crystal, space group, theory, remark, result
Ba12CaAg6, Im-3, r²SCAN, -, electrons outside the atoms per formula unit 0.53
lanthanum gallate, "Imma, orthorhombic", r²SCAN, -, mean Bader charge (La) 2.16 e; mean Bader charge (Ga) 2.00 e; mean Bader charge (O) -1.39 e
intermetallic Nb6CrRu, "I4/mmm, tetragonal", r²SCAN, -, unscreened plasma energy of free electrons 6.29 eV; least unscreened plasma energy over polarisations 4.98 eV; lowest plasmon 11.32 eV; plasmonic quality −ε1/ε2 at 633 nm 0.19; sunlight absorbed by an opaque piece 33 %; daylight through a 10 nm film 16 %
Ca2AgSb (calcium silver antimonide), "Fm-3m, cubic", r²SCAN+rVV10, -, wavelength (dip in reflectance) 550 nm; reflectance (dip in reflectance) 36 %
PtCrGeO6, "P42nm, tetragonal", r²SCAN, -, effective density of valence states at 300 K 8.6e+19 per cm³; distance to the next valence band of its spin 0.00 eV; distance to the valence top of the other spin 0.42 eV
Cs2AgCl3, Pnma, r²SCAN+rVV10, -, elastic constant (C11) 29.2 GPa; elastic constant (C12) 10.4 GPa; elastic constant (C13) 14.3 GPa; elastic constant (C22) 27.6 GPa; elastic constant (C23) 18.9 GPa; elastic constant (C33) 29.9 GPa
Cs3ZrOF5, "I4mm, tetragonal", r²SCAN shifted to the HSE06 gap, -, refractive index at long wavelengths 1.54; electronic permittivity 2.38; refractive index at 589 nm 1.56; birefringence at long wavelengths 0.066; birefringence at 589 nm 0.071; Abbe number 62
ZrI2Cl, "Amm2, orthorhombic", HSE06, -, calculated band gap 0.7 eV
intermetallic Ca5MgGa6, "Immm, orthorhombic", r²SCAN, "metallic, and in good metals electrons carry most of the heat", bulk over shear modulus 1.61; longitudinal sound speed 4.57 km/s; transverse sound speed 2.66 km/s; mean sound speed 2.95 km/s; Debye temperature 308 K; minimum lattice thermal conductivity 0.68 W/(m K)
AgCoIrF6 (silver cobalt iridium fluoride), "P-31c, trigonal", r²SCAN+U, -, elastic constant (C11) 99.7 GPa; elastic constant (C12) 64.3 GPa; elastic constant (C13) 46.9 GPa; elastic constant (C33) 46.3 GPa; elastic constant (C44) 16.4 GPa; elastic constant (C15) 3.7 GPa
intermetallic LaMgCu2Zn, "I-4m2, tetragonal", r²SCAN, -, permittivity at 633 nm (ε1) -7.6; permittivity at 633 nm (ε2) 14
Pd8Pt2Sn, C2/m, r²SCAN, -, interband ε2 (0.5 eV) 143; interband ε2 (0.75 eV) 81; interband ε2 (1 eV) 54; interband ε2 (1.25 eV) 38; interband ε2 (1.5 eV) 29; interband ε2 (2 eV) 18
K2Sr2PuO6 (potassium strontium plutonium oxide), "C2/m, monoclinic", r²SCAN, -, magnetisation 0.11 T
intermetallic MnFe3, "Imm2, orthorhombic", r²SCAN, -, formation energy 0.2 eV/atom
HfFe4In, F-43m, r²SCAN, -, "sizes of spin moments (with spin-orbit coupling, Hf) 0.57 μB; sizes of spin moments (with spin-orbit coupling, Fe) 2.50 μB; net spin moment (with spin-orbit coupling) 8.46 μB per formula unit"
intermetallic Sr3Ca3Au4, "Amm2, orthorhombic", r²SCAN, -, width of hyperbolic range 0.00 eV; mean interband ε2 from 800 to 2500 nm 38